ωB97M-V/SMD//B3LYP-D4 predicts that the first transition state in the aqueous cleavage of the Ge-N bond of Ge(OH)3-NHGe(OH)3 (a cluster model of the oxidised surface of a nitride of Ge) by H2O2 (keeping its O-O bond) (3 further explicit waters, etchant at 1 mol/L, associative path; at this point: Ge-O forms and H transfer) has a Ge-N Wiberg bond order (bond to the leaving group) of 0.78, an IAO partial charge of the central Ge of 1.67 e, a leaving N atom charge (IAO) of -1.08 e and a Ge-O WBO (bond being formed) of 0.35. ωB97M-V/SMD//B3LYP-D4 gives the first transition state in the aqueous cleavage of the Ge-N bond of Ge(OH)3-NHGeH3 (a cluster model of germanium oxynitride) by HF2⁻ (3 further explicit waters, etchant at 1 mol/L, associative path; at this point: Ge-F forms) a Ge-N Wiberg bond order (bond to the leaving group) of 0.62, an IAO partial charge of the central Ge of 1.72 e, a leaving N atom charge (IAO) of -0.88 e and a Ge-F WBO (bond being formed) of 0.14. ωB97M-V/SMD//B3LYP-D4 predicts that the third transition state in the aqueous cleavage of the Ge-N bond of Ge(OH)3-NHGeH3 (a cluster model of germanium oxynitride) by HF2⁻ (3 further explicit waters, etchant at 1 mol/L, associative path; at this point: Ge-N breaks) has a Ge-N Wiberg bond order (bond to the leaving group) of 0.10, an IAO partial charge of the central Ge of 1.76 e and a leaving N atom charge (IAO) of -0.94 e. ωB97M-V/SMD//B3LYP-D4 predicts that the intermediate in the aqueous cleavage of the Ge-N bond of Ge(OH)3-NHGeH3 (a cluster model of germanium oxynitride) by HCl (3 further explicit waters, etchant at 1 mol/L, its parts already together, associative path; at this point: adduct) has a Ge-N Wiberg bond order (bond to the leaving group) of 0.53, an IAO partial charge of the central Ge of 1.59 e, a leaving N atom charge (IAO) of -0.85 e and a Wiberg bond order (WBO) of the new germanium–chlorine bond of 0.56. ωB97M-V/SMD//B3LYP-D4 predicts that the first transition state in the aqueous cleavage of the Ge-N bond of Ge(OH)3-NH2 (a cluster model of the oxidised surface of a nitride of Ge) by OH⁻ (3 further explicit waters, etchant at 1 mol/L, associative path; at this point: Ge-O forms and H transfer) has a Ge-N Wiberg bond order (bond to the leaving group) of 0.78, an IAO partial charge of the central Ge of 1.67 e, a leaving N atom charge (IAO) of -0.96 e and a Ge-O WBO (bond being formed) of 0.28. ωB97M-V/SMD//B3LYP-D4 predicts that the first intermediate in the aqueous cleavage of the Ge-N bond of Ge(OH)3-NHGeH3 (a cluster model of germanium oxynitride) by OH⁻ (3 further explicit waters, etchant at 1 mol/L, associative path; at this point: adduct) has a Ge-N Wiberg bond order (bond to the leaving group) of 0.76, an IAO partial charge of the central Ge of 1.65 e and a leaving N atom charge (IAO) of -1.05 e. ωB97M-V/SMD//B3LYP-D4 gives the second intermediate in the aqueous cleavage of the Ge-N bond of Ge(OH)3-NHGeH3 (a cluster model of germanium oxynitride) by F⁻ (3 further explicit waters, etchant at 1 mol/L, associative path; at this point: adduct) a Ge-N Wiberg bond order (bond to the leaving group) of 0.51, an IAO partial charge of the central Ge of 1.73 e, a leaving N atom charge (IAO) of -0.88 e and a Wiberg bond order (WBO) of the new germanium–fluorine bond of 0.48. ωB97M-V/SMD//B3LYP-D4 predicts that the intermediate in the aqueous cleavage of the Ge-N bond of Ge(OH)3-NH2 (a cluster model of the oxidised surface of a nitride of Ge) by water (3 further explicit waters, in pure water, associative path; at this point: adduct) has a Ge-N Wiberg bond order (bond to the leaving group) of 0.45, an IAO partial charge of the central Ge of 1.71 e and a leaving N atom charge (IAO) of -0.74 e. ωB97M-V/SMD//B3LYP-D4 gives the fifth transition state in the aqueous cleavage of the Ge-N bond of Ge(OH)3-NH2 (a cluster model of the oxidised surface of a nitride of Ge) by H2O2 (keeping its O-O bond) (3 further explicit waters, etchant at 1 mol/L, associative path; at this point: Ge-N breaks) a Ge-N Wiberg bond order (bond to the leaving group) of 0.08, an IAO partial charge of the central Ge of 1.76 e and a leaving N atom charge (IAO) of -0.86 e. ωB97M-V/SMD//B3LYP-D4 gives the fourth transition state in the aqueous cleavage of the Ge-N bond of Ge(OH)3-NHGe(OH)3 (a cluster model of the oxidised surface of a nitride of Ge) by OH⁻ (3 further explicit waters, etchant at 1 mol/L, associative path; at this point: Ge-N breaks) a Ge-N Wiberg bond order (bond to the leaving group) of 0.18, an IAO partial charge of the central Ge of 1.68 e and a leaving N atom charge (IAO) of -0.94 e. ωB97M-V/SMD//B3LYP-D4 gives the first transition state in the aqueous cleavage of the Ge-N bond of Ge(OH)3-NHGe(OH)3 (a cluster model of the oxidised surface of a nitride of Ge) by H3PO4 (3 further explicit waters, etchant at 1 mol/L, associative path; at this point: Ge-O forms) a Ge-N Wiberg bond order (bond to the leaving group) of 0.62, an IAO partial charge of the central Ge of 1.76 e, a leaving N atom charge (IAO) of -0.89 e and a Ge-O WBO (bond being formed) of 0.08. ωB97M-V/SMD//B3LYP-D4 predicts that the second transition state in the aqueous cleavage of the Ge-N bond of Ge(OH)3-NH2 (a cluster model of the oxidised surface of a nitride of Ge) by water (3 further explicit waters, in pure water, associative path; at this point: Ge-N breaks) has a Ge-N Wiberg bond order (bond to the leaving group) of 0.08, an IAO partial charge of the central Ge of 1.76 e and a leaving N atom charge (IAO) of -0.86 e. ωB97M-V/SMD//B3LYP-D4 predicts that the first transition state in the aqueous cleavage of the Ge-N bond of Ge(OH)3-NHGe(OH)3 (a cluster model of the oxidised surface of a nitride of Ge) by OH⁻ (3 further explicit waters, etchant at 1 mol/L, associative path; at this point: Ge-O forms and H transfer) has a Ge-N Wiberg bond order (bond to the leaving group) of 0.79, an IAO partial charge of the central Ge of 1.67 e, a leaving N atom charge (IAO) of -1.11 e and a Ge-O WBO (bond being formed) of 0.39.